First-principles data

compound	space group	functional	shear modulus [GPa]	Young's modulus [GPa]	Poisson ratio	density [g/cm³]	hydrostatic bulk modulus [GPa]	universal anisotropy index
Rb₂TaSBr₅	I4mm	r2SCAN+rVV10	9.2	23.6	0.28	4.64	17.5	0.92